First-principles data

| Compound | System | Method | Remark | ¹⁷O NMR quadrupolar coupling parameter C_Q [MHz] |
|---|---|---|---|---|
| non-crystalline InGaZnO4 | O atom (bonded to 2 In and 1 Zn; to 2 In, 1 Ga and 1 Zn without the defect; 2.51 Å from the defect) at an O vacancy (charge +2; the missing O was bonded to 2 In and 2 Ga; nearest metals Ga at 2.2 Å, In at 2.3 Å, Ga at 2.3 Å, In at 2.7 Å and Zn at 3.0 Å) | HSE06 on r2SCAN geometries | such values missed their lab check; a learned potential made the glass; includes a lasting rearrangement of the glass | 5.38 |